Sr2IrH5 (I4mm) by SOGGA => m_e* 0.58 m_0
B3Al4P3As4 (R3m) by LDA => calculated direct band gap 0.717 eV
HfGaSi (Imma, #74) by HSE06 => calculated bandgap energy 0.00 eV
KLiCu2Br4 (I222) by HSE06 => formation energy per atom -1.18 eV per atom